[rev-vdW-DF2//r²SCAN+rVV10] fluorinated monoclinic ZrO2(-111) surface at a F coverage of 18.0 nm⁻², ligand transfer F* + AlCl3 → Cl* + AlFCl2, which hands Cl to a top Zr atom (originally bonded to 5 F and 3 O), 1.33 nm² surface cell (remark: r2SCAN+rVV10 missed its lab check on barriers; a higher saddle may lie on the way; the starting site has a lower form; the surface is metastable, as it has a lower form): reaction barrier with respect to the adsorbed reactant = 0.74 eV, TS energy relative to separated reactants = -0.39 eV, reverse activation energy from the adsorbed products = 0.01 eV, Ea,overall (largest rise from any state to a later one, incl. desorption) = 1.28 eV
[RPBE//r²SCAN+rVV10] otherwise H-covered Si(001)-2×1, reaction BH3(g) → BH2* + H* (dissociative adsorption; BH2 goes to the Ge atom and H to the Si atom) at the two atoms of one dimer (bare Si and bare Ge), 2.36 nm² cell (remark: r2SCAN+rVV10 missed its lab check on barriers): activation energy with respect to the adsorbed reactant = 0.08 eV, transition state energy with respect to the isolated reactants = -1.33 eV
[ωB97M-V//r²SCAN+rVV10] α-cristobalite SiO2(101) with an Cl coverage of 4.9 nm⁻², etch step (*O)3SiCl + H2O(g) → (*O)3Si(OH) + HCl(g) (H2O replacing Cl), 1.63 nm² surface cell (remark: r2SCAN+rVV10 missed its lab check on barriers; a higher saddle may lie on the way): reaction barrier with respect to the adsorbed reactant = 0.96 eV, TS energy relative to separated reactants = 0.67 eV, reverse activation energy from the adsorbed products = 1.10 eV, Ea,overall (largest rise from any state to a later one, incl. desorption) = 0.96 eV
[HSE06-D3(BJ)//r²SCAN+rVV10] H-covered Si(001)-2×1, strained by +3.0% in its plane, reaction PH3(g) + H* → PH2* + H2(g) (exchange with a surface group; the two bonds swap partners) at a surface Si atom, 2.51 nm² cell (remark: not checked against measurements): activation energy with respect to the adsorbed reactant = 2.19 eV, transition state energy with respect to the isolated reactants = 1.84 eV, reverse activation energy from the adsorbed products = 2.24 eV, Ea,overall incl. desorption (largest energy increase from any state to a later one) = 2.19 eV
[RPBE//r²SCAN+rVV10] β-Si3N4(0001) with 6.0 NH2 and 6.0 NH per nm², reaction N-Ta(NtBu)(NEt2)2* + NH3 → N-Ta(NtBu)(NH2)(NEt2)* + HNEt2 (co-reactant's ligand exchange; following N-H* + Ta(NtBu)(NEt2)3 → N-Ta(NtBu)(NEt2)2* + HNEt2; the grafted Ta is bonded to one NH of the surface), 1.50 nm² cell (remark: r2SCAN+rVV10 missed its lab check on barriers): activation energy with respect to the adsorbed reactant = 1.04 eV, transition state energy with respect to the isolated reactants = 1.11 eV, reverse activation energy from the adsorbed products = 0.30 eV, Ea,overall incl. desorption (largest energy increase from any state to a later one) = 1.11 eV
[r²SCAN+rVV10] Ge(111) surface with each topmost Ge atom bonded to one Cl atom, etch step (*Ge)3GeCl + H2O(g) → (*Ge)2GeCl(OH) + *GeH (H2O breaking the Ge-Ge back bond), 1.25 nm² surface cell (remark: this method missed its lab check on barriers): reaction barrier measured from the adsorbed initial state = 2.21 eV, barrier height relative to the separated reactants = 2.06 eV, reverse activation barrier = 1.03 eV, overall energy barrier (largest rise from any state to a later one) = 2.21 eV
[HSE06-D3(BJ)//r²SCAN+rVV10 with a ωB97M-V cluster correction] H-passivated Ge(001) (2×1) in which the first atom's dimer partner is one B atom, reaction H* + H* → H2(g) (recombinative desorption) at neighbouring atoms of two dimers in one row (Ge-H and Ge-H), B not H-terminated, 2.56 nm² slab cell (remark: r2SCAN+rVV10 missed its lab check on barriers): activation energy Ea = 2.20 eV, reverse activation energy from the adsorbed products = 0.47 eV
[HSE06-D3(BJ)//r²SCAN+rVV10] fluorinated α-Al2O3(0001) with 10.2×10¹⁴ F/cm², ligand transfer F* + TiCl4 → Cl* + TiFCl3, which hands Cl to a top Al atom (originally bonded to 2 O and 2 F), 1.37 nm² surface cell (remark: r2SCAN+rVV10 missed its lab check on barriers; a higher saddle may lie on the way; a lower path may exist; the starting site has a lower form): reaction barrier with respect to the adsorbed reactant = 0.07 eV, TS energy relative to separated reactants = -0.86 eV, reverse activation energy from the adsorbed products = 0.19 eV, Ea,overall (largest rise from any state to a later one, incl. desorption) = 0.99 eV
[r²SCAN+rVV10] amorphous HfO2 with 6.7 OH/nm², reaction O-H* + SiMe3(NHSiMe3) → O-SiMe3* + SiMe3(NH2) (SiMe3(NHSiMe3) = hexamethyldisilazane), 1.19 nm² supercell (remark: this method missed its lab check on barriers; a lower path may exist; one patch of a glass that a learned potential made): energy barrier with respect to the adsorbed state = 0.99 eV, TS energy relative to separated reactants = -0.11 eV
[HSE06-D3(BJ)//r²SCAN+rVV10] bare AlN(000-1)-2×2 surface with Al adatoms, reaction SiH4(g) → SiH3* + H* (dissociative adsorption; SiH3 goes to the Al adatom and H to the N rest atom) at an adatom and the nearest rest atom (bare Al and bare N), 1.00 nm² surface cell (remark: r2SCAN+rVV10 missed its lab check on barriers; a lower path may exist): activation energy with respect to the adsorbed reactant = 0.15 eV, transition state energy with respect to the isolated reactants = -0.65 eV, barrier for the reverse reaction = 2.22 eV
[RPBE//r²SCAN+rVV10] bare Cu(111), reaction SiH4 → SiH3* + H* (dissociative adsorption), 0.88 nm² cell (remark: r2SCAN+rVV10 missed its lab check on barriers): activation energy with respect to the adsorbed reactant = 0.02 eV, transition state energy with respect to the isolated reactants = 0.47 eV, barrier for the reverse reaction = 0.51 eV, overall energy barrier (largest rise from any state to a later one) = 0.47 eV
[r²SCAN+rVV10] bare TiN(100), reaction Ru(dmbd)(CO)3 → Ru(CO)3* + dmbd* (Ru(dmbd)(CO)3 = tricarbonyl(2,3-dimethylbutadiene)ruthenium) at a full inhibitor layer of acetic acid (bound by AcOH → C2H3O2* + ½ H2; 5.6 per nm²), 1.78 nm² cell (remark: not checked against measurements; from a constrained structure, not a true saddle; its electronic state is in doubt): energy barrier with respect to the adsorbed state = 4.31 eV